First-principles data

Compound & Symmetry & Method & Remark & Result \\
\hline
Nb₂W₇ & P3̄m1, trigonal & SCAN & doubtful & density of states within about 0.2 eV of the Fermi level 0.378 states/eV per atom \\
Hg₃CdS₂Se₂ & Cmm2, orthorhombic & TM & - & reflectance at 589 nm 29.75 %; refractive index at 589 nm 3.188; extinction coefficient at 589 nm 0.784; refractive index at 193 nm 2.097; extinction coefficient at 193 nm 1.480 \\